Computed values

DFT-r2SCAN predicts that MgZrZn10 (space group Pmmm) has a bare intraband plasma frequency ħω_p of 4.33 eV, a smallest eigenvalue of the unscreened plasma frequency tensor of 3.45 eV, a ħω of the lowest plasmon of 13.03 eV, a solar absorptivity of the opaque material of 39 %, a VLT (10 nm film) of 16 % and an energy width ΔE of the hyperbolic window of 0.00 eV.
DFT-r2SCAN gives Hf2NbPt (space group P4/mmm, no. 123) a bare intraband plasma frequency ħω_p of 5.61 eV, a smallest eigenvalue of the unscreened plasma frequency tensor of 4.28 eV, a ħω of the lowest plasmon of 13.49 eV, a plasmonic FOM (−Re ε/Im ε) at 633 nm of 0.33, a solar absorptivity of the opaque material of 36 % and a VLT (10 nm film) of 22 %.
DFT-r2SCAN predicts that Al2BaGaPd2 (space group Cmcm, no. 63) has a bare intraband plasma frequency ħω_p of 3.42 eV, a smallest eigenvalue of the unscreened plasma frequency tensor of 3.21 eV, a ħω of the lowest plasmon of 11.33 eV, a plasmonic FOM (−Re ε/Im ε) at 633 nm of 0.10, a solar absorptivity of the opaque material of 43 % and a VLT (10 nm film) of 27 %.
DFT-r2SCAN predicts that InN2PZr4 (space group P-6m2, no. 187) has a bare intraband plasma frequency ħω_p of 3.01 eV, a smallest eigenvalue of the unscreened plasma frequency tensor of 2.80 eV, a ħω of the lowest plasmon of 15.93 eV, a solar absorptivity of the opaque material of 44 %, a VLT (10 nm film) of 23 % and an energy width ΔE of the hyperbolic window of 0.00 eV.
DFT-r2SCAN predicts that DyMg3 (space group Fm-3m, no. 225) has a bare intraband plasma frequency ħω_p of 4.77 eV, a ħω of the lowest plasmon of 11.46 eV, a plasmonic FOM (−Re ε/Im ε) at 633 nm of 0.12, a solar absorptivity of the opaque material of 38 %, a VLT (10 nm film) of 24 % and a mean imaginary dielectric constant ε₂ due to interband transitions at wavelengths of 800 to 2500 nm of 29.
DFT-r2SCAN predicts that Mg3Ni4P4 (space group Immm) has a bare intraband plasma frequency ħω_p of 3.79 eV, a smallest eigenvalue of the unscreened plasma frequency tensor of 2.74 eV, a ħω of the lowest plasmon of 19.10 eV, a solar absorptivity of the opaque material of 54 %, a VLT (10 nm film) of 32 % and an energy width ΔE of the hyperbolic window of 0.00 eV.
DFT-r2SCAN predicts that Co3Pd (space group P63/mmc, no. 194) has a bare intraband plasma frequency ħω_p of 6.05 eV, a smallest eigenvalue of the unscreened plasma frequency tensor of 5.92 eV, a plasmonic FOM (−Re ε/Im ε) at 633 nm of 0.40, a solar absorptivity of the opaque material of 31 %, a VLT (10 nm film) of 14 % and an energy width ΔE of the hyperbolic window of 0.00 eV.
DFT-r2SCAN gives Fe3Rh (space group P4/mmm, no. 123) a bare intraband plasma frequency ħω_p of 5.36 eV, a smallest eigenvalue of the unscreened plasma frequency tensor of 5.30 eV, a ħω of the lowest plasmon of 8.77 eV, a plasmonic FOM (−Re ε/Im ε) at 633 nm of 0.02, a solar absorptivity of the opaque material of 38 % and a VLT (10 nm film) of 20 %.
DFT-r2SCAN predicts that Au5Cu (space group P4/mmm, no. 123) has a bare intraband plasma frequency ħω_p of 8.80 eV, a smallest eigenvalue of the unscreened plasma frequency tensor of 8.52 eV, a plasmonic FOM (−Re ε/Im ε) at 633 nm of 2.0, a solar absorptivity of the opaque material of 21 %, a VLT (10 nm film) of 50 % and an energy width ΔE of the hyperbolic window of 0.00 eV.
DFT-r2SCAN predicts that In7Pd4Y3 (space group C2/m, no. 12) has a bare intraband plasma frequency ħω_p of 3.59 eV, a smallest eigenvalue of the unscreened plasma frequency tensor of 2.65 eV, a ħω of the lowest plasmon of 12.13 eV, a plasmonic FOM (−Re ε/Im ε) at 633 nm of 0.60, a solar absorptivity of the opaque material of 36 % and a VLT (10 nm film) of 30 %.
DFT-r2SCAN gives Y7Sn3C2 (space group I4/mmm) a bare intraband plasma frequency ħω_p of 1.77 eV, a smallest eigenvalue of the unscreened plasma frequency tensor of 1.47 eV, a ħω of the lowest plasmon of 13.99 eV, a solar absorptivity of the opaque material of 56 %, a VLT (10 nm film) of 30 % and an energy width ΔE of the hyperbolic window of 0.00 eV.
DFT-r2SCAN predicts that AgGa12Zn6 (space group R-3, no. 148) has a bare intraband plasma frequency ħω_p of 5.57 eV, a smallest eigenvalue of the unscreened plasma frequency tensor of 5.45 eV, a ħω of the lowest plasmon of 13.43 eV, a plasmonic FOM (−Re ε/Im ε) at 633 nm of 1.1, a solar absorptivity of the opaque material of 18 % and a VLT (10 nm film) of 11 %.
DFT-r2SCAN gives Ag2AuZn (space group I4/mmm) a bare intraband plasma frequency ħω_p of 8.22 eV, a smallest eigenvalue of the unscreened plasma frequency tensor of 7.60 eV, a plasmonic FOM (−Re ε/Im ε) at 633 nm of 5.2, a solar absorptivity of the opaque material of 13 %, a VLT (10 nm film) of 47 % and an energy width ΔE of the hyperbolic window of 0.00 eV.
r²SCAN+rVV10 gives AgSn3Se4 (space group I4/mmm) a bare intraband plasma frequency ħω_p of 3.58 eV, a smallest eigenvalue of the unscreened plasma frequency tensor of 3.38 eV, a ħω of the lowest plasmon of 15.66 eV, a solar absorptivity of the opaque material of 49 %, a VLT (10 nm film) of 17 % and an energy width ΔE of the hyperbolic window of 0.00 eV.
DFT-r2SCAN predicts that AlPd8Si2 (space group C2/m, no. 12) has a bare intraband plasma frequency ħω_p of 4.97 eV, a smallest eigenvalue of the unscreened plasma frequency tensor of 4.42 eV, a ħω of the lowest plasmon of 16.77 eV, a plasmonic FOM (−Re ε/Im ε) at 633 nm of 0.15, a solar absorptivity of the opaque material of 38 % and a VLT (10 nm film) of 27 %.
DFT-r2SCAN predicts that Fe2As (diiron arsenide) (space group P4/nmm, no. 129) has a bare intraband plasma frequency ħω_p of 3.97 eV, a smallest eigenvalue of the unscreened plasma frequency tensor of 2.56 eV, a plasmonic FOM (−Re ε/Im ε) at 633 nm of 0.09, a solar absorptivity of the opaque material of 43 %, a VLT (10 nm film) of 30 % and a mean imaginary dielectric constant ε₂ due to interband transitions at wavelengths of 800 to 2500 nm of 33.
DFT-r2SCAN gives AgGa2Y3 (space group P-3m1, no. 164) a bare intraband plasma frequency ħω_p of 2.51 eV, a smallest eigenvalue of the unscreened plasma frequency tensor of 2.24 eV, a ħω of the lowest plasmon of 12.66 eV, a solar absorptivity of the opaque material of 46 %, a VLT (10 nm film) of 22 % and an energy width ΔE of the hyperbolic window of 0.00 eV.
DFT-r2SCAN predicts that MoSi (space group Cmcm, no. 63) has a bare intraband plasma frequency ħω_p of 3.56 eV, a smallest eigenvalue of the unscreened plasma frequency tensor of 3.04 eV, a ħω of the lowest plasmon of 22.49 eV, a solar absorptivity of the opaque material of 50 %, a VLT (10 nm film) of 20 % and an energy width ΔE of the hyperbolic window of 0.00 eV.
DFT-r2SCAN gives Cu4Hf3Si2 (space group P-62m, no. 189) a bare intraband plasma frequency ħω_p of 2.47 eV, a smallest eigenvalue of the unscreened plasma frequency tensor of 2.42 eV, a ħω of the lowest plasmon of 17.08 eV, a solar absorptivity of the opaque material of 48 %, a VLT (10 nm film) of 20 % and an energy width ΔE of the hyperbolic window of 0.00 eV.
DFT-r2SCAN gives AuGa2La2 (space group C2/m, no. 12) a bare intraband plasma frequency ħω_p of 2.26 eV, a smallest eigenvalue of the unscreened plasma frequency tensor of 1.66 eV, a ħω of the lowest plasmon of 12.55 eV, a plasmonic FOM (−Re ε/Im ε) at 633 nm of 0.02, a solar absorptivity of the opaque material of 45 % and a VLT (10 nm film) of 27 %.
DFT-r2SCAN gives Ba2GaPdZn6 (space group R-3m, no. 166) a bare intraband plasma frequency ħω_p of 2.93 eV, a ħω of the lowest plasmon of 10.50 eV, a plasmonic FOM (−Re ε/Im ε) at 633 nm of 0.36, a solar absorptivity of the opaque material of 38 %, a VLT (10 nm film) of 24 % and an energy width ΔE of the hyperbolic window of 0.00 eV.
DFT-r2SCAN gives LaIrPdGa2 (space group P4/nmm) a bare intraband plasma frequency ħω_p of 4.24 eV, a smallest eigenvalue of the unscreened plasma frequency tensor of 2.43 eV, a ħω of the lowest plasmon of 13.23 eV, a plasmonic FOM (−Re ε/Im ε) at 633 nm of 0.23, a solar absorptivity of the opaque material of 39 % and a VLT (10 nm film) of 31 %.
DFT-r2SCAN predicts that Zr4SnSiC2 (space group P-6m2) has a bare intraband plasma frequency ħω_p of 4.00 eV, a smallest eigenvalue of the unscreened plasma frequency tensor of 2.26 eV, a ħω of the lowest plasmon of 18.18 eV, a solar absorptivity of the opaque material of 46 %, a VLT (10 nm film) of 27 % and an energy width ΔE of the hyperbolic window of 0.00 eV.
DFT-r2SCAN predicts that Al4Ba2GeZn3 (space group P-4m2, no. 115) has a bare intraband plasma frequency ħω_p of 3.76 eV, a smallest eigenvalue of the unscreened plasma frequency tensor of 2.51 eV, a ħω of the lowest plasmon of 11.58 eV, a plasmonic FOM (−Re ε/Im ε) at 633 nm of 0.10, a solar absorptivity of the opaque material of 40 % and a VLT (10 nm film) of 22 %.